Formula	Space group	Case	Functional	Remark	Result
In3BNP3	Cm	-	r2SCAN	-	ΔHf -0.18 eV/atom
Sr2CoReO6	P21/c	neutral Re vacancy, 40-atom cell	SCAN+rVV10	not the ground state	net μ_spin per cell 14.99 Bohr magnetons; maximum spin magnetic moment on a single atom 2.958 Bohr magnetons
HfCoNiSi3	R3m	neutral native Co interstitial (Co_i), 24-atom host supercell	HSE06	-	electronic density of states near the Fermi level (within about 0.4 eV) 0.195 states/eV per atom
Nb5W2	I4/mmm	(100) surface, d_slab = 4.8 Å	r2SCAN+SOC	-	electronic density of states near the Fermi level (within about 0.2 eV) 0.797 states/eV per atom